Relaxed structures from a DFT study of the gas-phase reaction MoH2Cp2 + C6H5OH → MoH2(OC6H5)Cp + CpH; second reactant: a molecular model of a phenolic hydroxyl, surface modeled: an oxidised carbon mask, or a resist

They can include metastable forms and fragments. Learned potentials proposed many of the starting structures.

A free molecule (11 C, 12 H, 1 Mo and 1 O atoms, singlet), relaxed in ωB97X-D3(BJ):
25
pbc="F F F"
Mo -1.224 -0.632 -0.233
C -3.437 -0.387 -0.274
H -3.926 0.536 0.03
C -2.926 -0.699 -1.583
H -2.978 -0.06 -2.464
C -2.38 -2.029 -1.527
H -1.92 -2.578 -2.348
C -2.597 -2.531 -0.21
H -2.284 -3.507 0.157
C -3.239 -1.534 0.551
H -3.504 -1.611 1.604
H -1.417 -0.438 1.408
H -0.406 -2.011 0.212
O 0.276 0.441 -0.371
C 1.479 0.945 0.013
C 2.131 1.864 -0.814
H 1.661 2.16 -1.755
C 3.365 2.383 -0.422
H 3.876 3.102 -1.068
C 3.948 1.99 0.785
H 4.915 2.4 1.088
C 3.286 1.071 1.603
H 3.735 0.758 2.55
C 2.052 0.544 1.223
H 1.517 -0.176 1.847

The reactants' complex (16 C, 18 H, 1 Mo and 1 O atoms, singlet), relaxed in ωB97X-D3(BJ):
36
pbc="F F F"
Mo 1.279 0.086 1.363
C 0.18 -1.606 2.495
H -0.441 -1.437 3.372
C 1.584 -1.846 2.5
H 2.214 -1.934 3.383
C 1.985 -2.015 1.133
H 2.991 -2.254 0.793
C 0.835 -1.866 0.292
H 0.795 -1.967 -0.791
C -0.276 -1.619 1.149
H -1.302 -1.462 0.823
C 3.319 0.651 0.672
H 4.069 -0.088 0.398
C 3.141 1.216 1.979
H 3.718 0.989 2.873
C 2.106 2.188 1.875
H 1.725 2.802 2.688
C 1.647 2.216 0.531
H 0.856 2.857 0.145
C 2.386 1.263 -0.228
H 2.291 1.085 -1.298
H -0.174 0.736 0.832
H 0.506 0.699 2.71
O -0.263 0.307 -1.906
H -0.07 0.402 -0.95
C -1.605 0.198 -2.117
C -2.032 -0.155 -3.404
H -1.28 -0.33 -4.177
C -3.393 -0.28 -3.674
H -3.717 -0.557 -4.682
C -4.343 -0.058 -2.672
H -5.41 -0.159 -2.889
C -3.912 0.299 -1.394
H -4.643 0.483 -0.601
C -2.551 0.432 -1.11
H -2.216 0.726 -0.112
